| crystal | symmetry | theory | bulk modulus B0 [GPa] |
|---|---|---|---|
| Li8Ga2As2S3 | P-3m1, No. 164 | r2SCAN meta-GGA | 47 |
| K2AgSb | Cmcm, No. 63 | r2SCAN+rVV10 | 21 |
| TiMnFe4Si2 | R-3m | r2SCAN meta-GGA | 241 |
| Ni3Ga3Ge2 | R3m | r2SCAN meta-GGA | 130 |
| ScZr2Al | P4/mmm, No. 123 | r2SCAN meta-GGA | 89 |
| CsLi2TaSi4O12 | C2, No. 5 | r2SCAN meta-GGA | 67 |
| CaIrB | P42/mmc, No. 131 | DFT (PBEsol) | 101 |
| Ag7Ga8MoTe4S12 | P1, No. 1 | r2SCAN meta-GGA | 57 |
| SrSi4O9 | P-6c2, No. 188 | r2SCAN meta-GGA | 146 |
| CaCdHf2O6 | R-3 | r2SCAN meta-GGA | 149 |
| Na2BaO2 | P-3m1 | r2SCAN meta-GGA | 63 |
| NiCu4Zn | Pmma, No. 51 | r2SCAN meta-GGA | 165 |
| Rb2PaTaO6 | Imma, No. 74 | r2SCAN meta-GGA | 112 |
| LaAgTa2O7 | P4122, No. 91 | r2SCAN meta-GGA | 179 |
| CuGa5S8 | P-42m, No. 111 | r2SCAN+rVV10 | 56 |
| Bi2Mg6O9 | P-3, No. 147 | r2SCAN meta-GGA | 31 |
| Na6Li16Au7 | Fm-3m, No. 225 | r2SCAN meta-GGA | 28 |
| Ti3Ta2Re4Pd | P4/mmm, No. 123 | r2SCAN meta-GGA | 245 |
| SmIrIn | Pnma | r2SCAN meta-GGA | 115 |
| Ta8Nb8InSe6S | Cm | r2SCAN+rVV10 | 106 |
| Al32SbN31 | P-43m, No. 215 | r2SCAN meta-GGA | 198 |
| CsCuZrSe3 | Cmcm, No. 63 | r2SCAN+rVV10 | 40 |
| Mg2Fe3Ni9P7 | P-6, No. 174 | r2SCAN meta-GGA | 165 |
| SrLaInS4 | Pnma | r2SCAN meta-GGA | 60 |